Simulation summary

We ran r²SCAN+rVV10 on the ligand transfer F* + CH3COOH → CH3COO* + HF, which hands CH3COO to a top Zr atom (originally bonded to 6 F) on β-ZrF<sub>4</sub> (100) surface (surface unit cell of 1.54 nm²) (remark: the product has a lower form) and found that its zero-point correction to the reaction energy (from the separated reactants to the separated products) is -0.06 eV.
We ran r²SCAN+rVV10 on the reaction O-H* + Zr(NMe2)4 → O-Zr(NMe2)3* + HNMe2 (first ligand exchange) on Si(100)-(2×1):OH,H (1 OH + 1 H per dimer, all OH on one side of the row) (1.18 nm² surface cell) (remark: other bonds change too) and found that its zero-point correction to the reaction energy (from the separated reactants to the separated products) is 0.03 eV.
We ran r²SCAN+rVV10 on the etch step *NH2 + *NH → *N + NH3(g) (NH3 forming from NH2 and a neighbouring NH; once the site has reacted with 3 HBr) on adsorbate-free TiN(100) (surface unit cell of 1.16 nm²) (remark: the initial surface may have a lower form; the reference surface relaxed to a lower form) and found that its zero-point correction to the reaction energy (to the separated products) is -0.06 eV.
We ran r²SCAN+rVV10 on the reaction Si-Si + HCl → Si-Cl + H-Si of one molecule with one Si-Si bond in silicon-rich hydrogenated amorphous silicon nitride (SiN:H) with 13% H (modelled as Si52N56H16) (at one 2.43 Å bond picked for a low transition state, with the attacked Si bonded to 3 N and 1 Si, and the leaving Si to 1 H, 2 N and 1 Si at angles of 106°, 110° and 117° to the bond) (remark: the glass is a bond-switching model; other bonds change too; the attacked bond doesn't fully break) and found that its zero-point correction to the reaction energy (from the free gas and the empty glass) is 0.16 eV.